Simulation summary

Formula & Space group & Method & Remark & Result \\
\hline
Mn2Pd6Ag & C2/m & r2SCAN meta-GGA & - & elastic constant (C11) 230 GPa; elastic constant (C12) 135 GPa; elastic constant (C13) 98.1 GPa; elastic constant (C22) 194 GPa; elastic constant (C23) 128 GPa; elastic constant (C33) 231 GPa \\
ZrNbNi6 & P-6m2 & r2SCAN meta-GGA & - & elastic constant (C11) 347 GPa; elastic constant (C12) 144 GPa; elastic constant (C13) 135 GPa; elastic constant (C33) 368 GPa; elastic constant (C44) 63.4 GPa \\
monoclinic NiIr$_2$ & C2/m & r2SCAN meta-GGA & - & elastic constant (C46) 30.3 GPa \\
C2H5LiS & P21/c & r2SCAN+rVV10 & - & elastic constant (C11) 14.0 GPa; elastic constant (C12) 10.5 GPa; elastic constant (C13) 4.8 GPa; elastic constant (C22) 22.9 GPa; elastic constant (C23) 8.3 GPa; elastic constant (C33) 24.3 GPa \\
PdPtSi2 & P21/m & r2SCAN meta-GGA & - & elastic constant (C11) 276 GPa; elastic constant (C12) 127 GPa; elastic constant (C13) 115 GPa; elastic constant (C22) 232 GPa; elastic constant (C23) 152 GPa; elastic constant (C33) 278 GPa \\
orthorhombic InIrS & Pmn2$_1$ & r2SCAN meta-GGA & - & elastic constant (C11) 189 GPa; elastic constant (C12) 59.8 GPa; elastic constant (C13) 87.6 GPa; elastic constant (C22) 187 GPa; elastic constant (C23) 87.1 GPa; elastic constant (C33) 206 GPa \\
monoclinic Ru$_2$Te$_3$Se & Pm & r2SCAN+rVV10 & - & elastic constant (C11) 38.0 GPa; elastic constant (C12) 29.5 GPa; elastic constant (C13) 32.5 GPa; elastic constant (C22) 166 GPa; elastic constant (C23) 52.7 GPa; elastic constant (C33) 158 GPa \\
orthorhombic AgC$_3$O$_4$N & Pbca & r2SCAN meta-GGA & - & elastic constant (C11) 29.9 GPa; elastic constant (C12) 32.1 GPa; elastic constant (C13) 30.4 GPa; elastic constant (C22) 117 GPa; elastic constant (C23) 40.5 GPa; elastic constant (C33) 54.4 GPa \\
monoclinic Ca$_8$Au$_2$In & C2/m & r2SCAN meta-GGA & elastically unstable & elastic constant (C11) 53.9 GPa; elastic constant (C12) 20.2 GPa; elastic constant (C13) 17.4 GPa; elastic constant (C22) 57.9 GPa; elastic constant (C23) 15.5 GPa; elastic constant (C33) 47.1 GPa \\
orthorhombic Sr$_3$Au$_4$In$_4$ & Immm & r2SCAN meta-GGA & - & elastic constant (C11) 94.8 GPa; elastic constant (C12) 55.0 GPa; elastic constant (C13) 35.9 GPa; elastic constant (C22) 81.7 GPa; elastic constant (C23) 41.1 GPa; elastic constant (C33) 102 GPa \\
tetragonal ScCo$_2$RhB & P4/mmm & r2SCAN meta-GGA & - & elastic constant (C11) 332 GPa; elastic constant (C12) 75.7 GPa; elastic constant (C13) 86.6 GPa; elastic constant (C33) 409 GPa; elastic constant (C44) 75.4 GPa; elastic constant (C66) 55.8 GPa \\
Ca4ScMg5 & P4/mmm & r2SCAN meta-GGA & - & elastic constant (C11) 41.3 GPa; elastic constant (C12) 23.8 GPa; elastic constant (C13) 25.5 GPa; elastic constant (C33) 37.3 GPa; elastic constant (C44) 33.1 GPa; elastic constant (C66) 29.6 GPa \\